Calculated properties

compound, space group, method, result
AgMnCrS4, Imma, DFT (r2SCAN), average on-site force constant of Ag 76 N/m; average on-site force constant of Mn 172 N/m; average on-site force constant of Cr 183 N/m; average on-site force constant of S 140 N/m
Ta4N5, I4/m, DFT (r2SCAN), average on-site force constant of Ta 290 N/m; average on-site force constant of N 259 N/m
ordered HfSe1.5S0.5, Pmn2_1, r2SCAN+rVV10, average on-site force constant of Hf 166 N/m; average on-site force constant of Se 125 N/m; average on-site force constant of S 132 N/m
Ho(SeO3)Cl, Pnma, DFT (r2SCAN), average on-site force constant of Ho 222 N/m; average on-site force constant of Se 548 N/m; average on-site force constant of Cl 56 N/m; average on-site force constant of O 242 N/m
Ba2La(CO3)3F, P2_1/m, DFT (r2SCAN), average on-site force constant of Ba 98 N/m; average on-site force constant of La 187 N/m; average on-site force constant of C 894 N/m; average on-site force constant of O 380 N/m; average on-site force constant of F 58 N/m
BaYCuCoO5, P4mm, r2SCAN+U, average on-site force constant of Ba 103 N/m; average on-site force constant of Y 178 N/m; average on-site force constant of Cu 225 N/m; average on-site force constant of Co 298 N/m; average on-site force constant of O 154 N/m
Sc2SbTe, P6_3/mmc, r2SCAN+rVV10, average on-site force constant of Sc 95 N/m; average on-site force constant of Sb 144 N/m; average on-site force constant of Te 102 N/m
K2PdAs2, Cmcm, r2SCAN+rVV10, average on-site force constant of K 28 N/m; average on-site force constant of Pd 128 N/m; average on-site force constant of As 117 N/m
PtScTaO6, P4_2nm, DFT (r2SCAN), average on-site force constant of Pt 657 N/m; average on-site force constant of Sc 231 N/m; average on-site force constant of Ta 441 N/m; average on-site force constant of O 241 N/m
C16H24Mn2N2O10, P-1, r2SCAN+rVV10, average on-site force constant of N 772 N/m; average on-site force constant of H 228 N/m; average on-site force constant of Mn 167 N/m; average on-site force constant of C 839 N/m; average on-site force constant of O 413 N/m
Li3UO4, I4/mmm, r2SCAN+U, average on-site force constant of Li 46 N/m; average on-site force constant of U 545 N/m; average on-site force constant of O 151 N/m
RhVO4, Cmcm, DFT (r2SCAN), average on-site force constant of Rh 475 N/m; average on-site force constant of V 717 N/m; average on-site force constant of O 265 N/m